Simulation summary

| Formula | Symmetry | System | Functional | Result |
|---|---|---|---|---|
| tetragonal MgZrNi2Bi2 | I-42d | (110) face, film 4.4 angstroms in thickness | HSE06 | ionization energy 4.11 eV |
| trigonal GdNiZn | P31m | silver on the nickel site (Ag_Ni) (9-fold site), substituted fraction x = 1/9 | GGA-PBEsol | density of states within about 0.4 eV of the Fermi level 0.734 states/eV per atom; spin polarisation near the Fermi level -3.82 %; net spin moment of the cell 64.08 μB; largest spin moment on one atom 6.985 μB |